Computed values

[r2SCAN meta-GGA] Ru3Rh2Pt (space group C2/m): plasma frequency = 6.86 eV, rms Fermi velocity = 4.86 ×10⁵ m/s, resistivity times mean free path = 5.54 ×10⁻¹⁶ Ω m², lowest plasma frequency = 6.32 eV, highest plasma frequency = 7.12 eV, resistivity times mean free path along best axis = 5.04 ×10⁻¹⁶ Ω m²
[r2SCAN meta-GGA] Ru5Rh7 (space group Cmmm): plasma frequency = 6.46 eV, rms Fermi velocity = 4.89 ×10⁵ m/s, resistivity times mean free path = 6.40 ×10⁻¹⁶ Ω m², lowest plasma frequency = 5.89 eV, highest plasma frequency = 7.38 eV, resistivity times mean free path along best axis = 5.09 ×10⁻¹⁶ Ω m²
[r2SCAN meta-GGA] NbCuSn (space group Pnma): plasma frequency = 1.88 eV, rms Fermi velocity = 4.77 ×10⁵ m/s, resistivity times mean free path = 69.4 ×10⁻¹⁶ Ω m², lowest plasma frequency = 1.77 eV, highest plasma frequency = 2.04 eV, resistivity times mean free path along best axis = 61.6 ×10⁻¹⁶ Ω m²
[r2SCAN meta-GGA] Hf2Zr3Rh (space group Cmmm): plasma frequency = 3.85 eV, rms Fermi velocity = 3.46 ×10⁵ m/s, resistivity times mean free path = 12.7 ×10⁻¹⁶ Ω m², lowest plasma frequency = 3.01 eV, highest plasma frequency = 4.64 eV, resistivity times mean free path along best axis = 9.45 ×10⁻¹⁶ Ω m²
[r2SCAN meta-GGA] HoCuAs2 (space group P4/nmm): plasma frequency = 5.46 eV, rms Fermi velocity = 11.1 ×10⁵ m/s, resistivity times mean free path = 20.3 ×10⁻¹⁶ Ω m², lowest plasma frequency = 1.24 eV, highest plasma frequency = 6.63 eV, resistivity times mean free path along best axis = 13.9 ×10⁻¹⁶ Ω m²
[r2SCAN meta-GGA] Ti2FeRu (space group Fm-3m): plasma frequency = 3.84 eV, rms Fermi velocity = 5.98 ×10⁵ m/s, resistivity times mean free path = 21.1 ×10⁻¹⁶ Ω m²
[r2SCAN meta-GGA] Ca2Mg2Zn (space group Cmc21): plasma frequency = 3.44 eV, rms Fermi velocity = 4.54 ×10⁵ m/s, resistivity times mean free path = 20.2 ×10⁻¹⁶ Ω m², lowest plasma frequency = 2.18 eV, highest plasma frequency = 4.03 eV, resistivity times mean free path along best axis = 14.7 ×10⁻¹⁶ Ω m²
[r2SCAN meta-GGA] ScVP (space group Pnma): plasma frequency = 2.75 eV, rms Fermi velocity = 2.90 ×10⁵ m/s, resistivity times mean free path = 19.7 ×10⁻¹⁶ Ω m², lowest plasma frequency = 2.17 eV, highest plasma frequency = 3.24 eV, resistivity times mean free path along best axis = 13.4 ×10⁻¹⁶ Ω m²
[r2SCAN+rVV10] RhTiTe4 (space group C2/m): plasma frequency = 2.73 eV, rms Fermi velocity = 4.51 ×10⁵ m/s, resistivity times mean free path = 30.8 ×10⁻¹⁶ Ω m², lowest plasma frequency = 1.04 eV, highest plasma frequency = 3.81 eV, resistivity times mean free path along best axis = 16.7 ×10⁻¹⁶ Ω m²
[r2SCAN+rVV10] GaSnSe3 (space group Cmc21): plasma frequency = 2.00 eV, rms Fermi velocity = 4.06 ×10⁵ m/s, resistivity times mean free path = 51.2 ×10⁻¹⁶ Ω m², lowest plasma frequency = 0.90 eV, highest plasma frequency = 2.42 eV, resistivity times mean free path along best axis = 34.4 ×10⁻¹⁶ Ω m²
[r2SCAN meta-GGA] Ti2S3 (space group Cc): plasma frequency = 2.24 eV, rms Fermi velocity = 2.65 ×10⁵ m/s, resistivity times mean free path = 28.0 ×10⁻¹⁶ Ω m², lowest plasma frequency = 0.79 eV, highest plasma frequency = 2.74 eV, resistivity times mean free path along best axis = 19.3 ×10⁻¹⁶ Ω m²
[r2SCAN meta-GGA] Co5Rh2 (space group C2/c): plasma frequency = 4.81 eV, rms Fermi velocity = 3.59 ×10⁵ m/s, resistivity times mean free path = 9.86 ×10⁻¹⁶ Ω m², lowest plasma frequency = 4.30 eV, highest plasma frequency = 5.22 eV, resistivity times mean free path along best axis = 7.86 ×10⁻¹⁶ Ω m²
[r2SCAN meta-GGA] Y3PdSi3 (space group Imm2): plasma frequency = 2.76 eV, rms Fermi velocity = 3.20 ×10⁵ m/s, resistivity times mean free path = 22.1 ×10⁻¹⁶ Ω m², lowest plasma frequency = 1.84 eV, highest plasma frequency = 3.43 eV, resistivity times mean free path along best axis = 15.8 ×10⁻¹⁶ Ω m²
[r2SCAN meta-GGA] Y2Nb4Zn3C3 (space group C2/c): plasma frequency = 2.26 eV, rms Fermi velocity = 2.69 ×10⁵ m/s, resistivity times mean free path = 27.5 ×10⁻¹⁶ Ω m², lowest plasma frequency = 1.85 eV, highest plasma frequency = 2.54 eV, resistivity times mean free path along best axis = 21.3 ×10⁻¹⁶ Ω m²
[r2SCAN meta-GGA] BaAu3Ge (space group P4/nmm): plasma frequency = 4.55 eV, rms Fermi velocity = 6.01 ×10⁵ m/s, resistivity times mean free path = 17.1 ×10⁻¹⁶ Ω m², lowest plasma frequency = 3.88 eV, highest plasma frequency = 5.66 eV, resistivity times mean free path along best axis = 12.1 ×10⁻¹⁶ Ω m²
[r2SCAN meta-GGA] NdAgAs2 (space group P4/nmm): plasma frequency = 5.06 eV, rms Fermi velocity = 10.9 ×10⁵ m/s, resistivity times mean free path = 23.1 ×10⁻¹⁶ Ω m², lowest plasma frequency = 0.99 eV, highest plasma frequency = 6.16 eV, resistivity times mean free path along best axis = 15.7 ×10⁻¹⁶ Ω m²
[r2SCAN meta-GGA] Y3In2Al (space group P4/mmm): plasma frequency = 3.54 eV, rms Fermi velocity = 5.32 ×10⁵ m/s, resistivity times mean free path = 23.3 ×10⁻¹⁶ Ω m², lowest plasma frequency = 2.99 eV, highest plasma frequency = 3.78 eV, resistivity times mean free path along best axis = 21.1 ×10⁻¹⁶ Ω m²
[r2SCAN meta-GGA] SrMnRuAs2 (space group I-4m2): plasma frequency = 2.57 eV, rms Fermi velocity = 3.40 ×10⁵ m/s, resistivity times mean free path = 26.9 ×10⁻¹⁶ Ω m², lowest plasma frequency = 2.02 eV, highest plasma frequency = 2.80 eV, resistivity times mean free path along best axis = 22.9 ×10⁻¹⁶ Ω m²
[r2SCAN meta-GGA] W2Al5 (space group P4/mbm): plasma frequency = 2.97 eV, rms Fermi velocity = 3.67 ×10⁵ m/s, resistivity times mean free path = 22.2 ×10⁻¹⁶ Ω m², lowest plasma frequency = 2.90 eV, highest plasma frequency = 3.11 eV, resistivity times mean free path along best axis = 21.2 ×10⁻¹⁶ Ω m²
[r2SCAN meta-GGA] Ca2Cu3Al9 (space group C2/c): plasma frequency = 3.09 eV, rms Fermi velocity = 3.99 ×10⁵ m/s, resistivity times mean free path = 22.2 ×10⁻¹⁶ Ω m², lowest plasma frequency = 2.93 eV, highest plasma frequency = 3.38 eV, resistivity times mean free path along best axis = 19.1 ×10⁻¹⁶ Ω m²
[r2SCAN meta-GGA] MgPdPtGa (space group F-43m): plasma frequency = 7.54 eV, rms Fermi velocity = 9.32 ×10⁵ m/s, resistivity times mean free path = 8.29 ×10⁻¹⁶ Ω m²
[r2SCAN meta-GGA] La2NiZn5 (space group Cmcm): plasma frequency = 3.07 eV, rms Fermi velocity = 3.35 ×10⁵ m/s, resistivity times mean free path = 19.5 ×10⁻¹⁶ Ω m², lowest plasma frequency = 2.51 eV, highest plasma frequency = 3.73 eV, resistivity times mean free path along best axis = 13.8 ×10⁻¹⁶ Ω m²
[r2SCAN meta-GGA] MnCoIrGa (space group F-43m): plasma frequency = 3.98 eV, rms Fermi velocity = 5.24 ×10⁵ m/s, resistivity times mean free path = 16.4 ×10⁻¹⁶ Ω m²
[r2SCAN meta-GGA] Fe14CoGe (space group Cmmm): plasma frequency = 4.40 eV, rms Fermi velocity = 4.33 ×10⁵ m/s, resistivity times mean free path = 14.0 ×10⁻¹⁶ Ω m², lowest plasma frequency = 4.24 eV, highest plasma frequency = 4.60 eV, resistivity times mean free path along best axis = 11.9 ×10⁻¹⁶ Ω m²
[r2SCAN meta-GGA] Fe3PdAl4 (space group P2/m): plasma frequency = 2.29 eV, rms Fermi velocity = 2.68 ×10⁵ m/s, resistivity times mean free path = 27.5 ×10⁻¹⁶ Ω m², lowest plasma frequency = 2.01 eV, highest plasma frequency = 2.52 eV, resistivity times mean free path along best axis = 24.0 ×10⁻¹⁶ Ω m²
[r2SCAN meta-GGA] Sr2RuGa2 (space group C2/m): plasma frequency = 2.60 eV, rms Fermi velocity = 3.21 ×10⁵ m/s, resistivity times mean free path = 25.2 ×10⁻¹⁶ Ω m², lowest plasma frequency = 1.63 eV, highest plasma frequency = 3.54 eV, resistivity times mean free path along best axis = 13.7 ×10⁻¹⁶ Ω m²
[r2SCAN+rVV10] Sc4Bi3Sb (space group P2/c): plasma frequency = 2.45 eV, rms Fermi velocity = 6.28 ×10⁵ m/s, resistivity times mean free path = 53.6 ×10⁻¹⁶ Ω m², lowest plasma frequency = 2.39 eV, highest plasma frequency = 2.56 eV, resistivity times mean free path along best axis = 49.4 ×10⁻¹⁶ Ω m²
[r2SCAN meta-GGA] IrZnB (space group P21/m): plasma frequency = 3.87 eV, rms Fermi velocity = 4.65 ×10⁵ m/s, resistivity times mean free path = 16.8 ×10⁻¹⁶ Ω m², lowest plasma frequency = 2.77 eV, highest plasma frequency = 4.49 eV, resistivity times mean free path along best axis = 13.4 ×10⁻¹⁶ Ω m²
[r2SCAN meta-GGA] Y2CuIn3 (space group Cm): plasma frequency = 3.33 eV, rms Fermi velocity = 4.60 ×10⁵ m/s, resistivity times mean free path = 21.9 ×10⁻¹⁶ Ω m², lowest plasma frequency = 3.08 eV, highest plasma frequency = 3.71 eV, resistivity times mean free path along best axis = 18.2 ×10⁻¹⁶ Ω m²
[r2SCAN meta-GGA] Rh4Ir3Cu (space group C2/m): plasma frequency = 4.27 eV, rms Fermi velocity = 3.60 ×10⁵ m/s, resistivity times mean free path = 10.6 ×10⁻¹⁶ Ω m², lowest plasma frequency = 4.18 eV, highest plasma frequency = 4.39 eV, resistivity times mean free path along best axis = 10.1 ×10⁻¹⁶ Ω m²
[r2SCAN meta-GGA] NiFe2Se4 (space group Cm): plasma frequency = 2.22 eV, rms Fermi velocity = 2.88 ×10⁵ m/s, resistivity times mean free path = 32.8 ×10⁻¹⁶ Ω m², lowest plasma frequency = 1.93 eV, highest plasma frequency = 2.50 eV, resistivity times mean free path along best axis = 25.1 ×10⁻¹⁶ Ω m²
[r2SCAN meta-GGA] AuAs4 (space group P21/c): plasma frequency = 2.97 eV, rms Fermi velocity = 5.30 ×10⁵ m/s, resistivity times mean free path = 31.7 ×10⁻¹⁶ Ω m², lowest plasma frequency = 2.58 eV, highest plasma frequency = 3.27 eV, resistivity times mean free path along best axis = 25.6 ×10⁻¹⁶ Ω m²